C8H12FeKN8 [C2/c]; r2SCAN+rVV10; elastic stiffness constant C11: 26.5 GPa; elastic stiffness constant C12: 5.3 GPa; elastic stiffness constant C13: 13.1 GPa; elastic stiffness constant C22: 22.1 GPa; elastic stiffness constant C23: 10.6 GPa; elastic stiffness constant C33: 36.8 GPa
K4ZnW3O12 [P-1]; DFT (r2SCAN); elastic stiffness constant C24: -0.5 GPa; elastic stiffness constant C25: 2.4 GPa; elastic stiffness constant C26: 4.2 GPa; elastic stiffness constant C34: 7.1 GPa; elastic stiffness constant C35: 4.9 GPa; elastic stiffness constant C36: -1.1 GPa
La2PtAl3 [P63/mmc]; DFT (r2SCAN); elastic stiffness constant C11: 124 GPa; elastic stiffness constant C12: 48.5 GPa; elastic stiffness constant C13: 67.1 GPa; elastic stiffness constant C33: 155 GPa; elastic stiffness constant C44: 55.3 GPa
cubic perovskite RbPbCl3 [Pm-3m]; r2SCAN+rVV10; elastic stiffness constant C11: 62.8 GPa; elastic stiffness constant C12: 7.6 GPa; elastic stiffness constant C44: 4.1 GPa
Y4Ni4Al [C2/m]; DFT (r2SCAN); elastic stiffness constant C11: 101 GPa; elastic stiffness constant C12: 78.7 GPa; elastic stiffness constant C13: 73.5 GPa; elastic stiffness constant C22: 114 GPa; elastic stiffness constant C23: 88.8 GPa; elastic stiffness constant C33: 101 GPa
Y5ScP6 [C2/m]; DFT (r2SCAN); elastic stiffness constant C44: 76.0 GPa; elastic stiffness constant C55: 75.7 GPa; elastic stiffness constant C66: 63.4 GPa; elastic stiffness constant C15: -17.2 GPa; elastic stiffness constant C25: 16.9 GPa; elastic stiffness constant C35: 0.0 GPa
La4Sb2PSe [P2/m]; r2SCAN+rVV10; elastic stiffness constant C11: 115 GPa; elastic stiffness constant C12: 35.3 GPa; elastic stiffness constant C13: 50.1 GPa; elastic stiffness constant C22: 114 GPa; elastic stiffness constant C23: 49.7 GPa; elastic stiffness constant C33: 98.8 GPa
Mn2(AsO4)(OH) [Pnnm]; r2SCAN+U; elastic stiffness constant C44: 28.6 GPa; elastic stiffness constant C55: 22.5 GPa; elastic stiffness constant C66: 44.7 GPa
Y3Ru [Cmcm]; DFT (r2SCAN); elastic stiffness constant C44: 17.8 GPa; elastic stiffness constant C55: 33.8 GPa; elastic stiffness constant C66: 29.3 GPa
Li2SeO4·H2O [P21]; DFT (r2SCAN); elastic stiffness constant C44: 26.1 GPa; elastic stiffness constant C55: 18.4 GPa; elastic stiffness constant C66: 11.8 GPa; elastic stiffness constant C15: -0.8 GPa; elastic stiffness constant C25: 1.4 GPa; elastic stiffness constant C35: 1.5 GPa
LaSb3Te6 [P21/m]; r2SCAN+rVV10; elastic stiffness constant C11: 57.0 GPa; elastic stiffness constant C12: 20.5 GPa; elastic stiffness constant C13: 16.6 GPa; elastic stiffness constant C22: 64.8 GPa; elastic stiffness constant C23: 15.3 GPa; elastic stiffness constant C33: 39.8 GPa
Co3CuSb12 [R-3]; DFT (r2SCAN); elastic stiffness constant C11: 149 GPa; elastic stiffness constant C12: 48.4 GPa; elastic stiffness constant C13: 53.0 GPa; elastic stiffness constant C33: 143 GPa; elastic stiffness constant C44: 54.6 GPa; elastic stiffness constant C14: -9.1 GPa
Co2In3 [C2/m]; DFT (r2SCAN); elastic stiffness constant C46: -1.5 GPa
U2Tc3Si5 [P4/mnc]; DFT (r2SCAN); elastic stiffness constant C11: 302 GPa; elastic stiffness constant C12: 103 GPa; elastic stiffness constant C13: 103 GPa; elastic stiffness constant C33: 251 GPa; elastic stiffness constant C44: 53.6 GPa; elastic stiffness constant C66: 108 GPa
MgCO3·3H2O nesquehonite; r2SCAN+rVV10; elastic stiffness constant C46: 0.5 GPa
Mg3Zn4Al2 [C2/m]; DFT (r2SCAN); elastic stiffness constant C11: 97.9 GPa; elastic stiffness constant C12: 47.5 GPa; elastic stiffness constant C13: 51.5 GPa; elastic stiffness constant C22: 124 GPa; elastic stiffness constant C23: 46.3 GPa; elastic stiffness constant C33: 74.2 GPa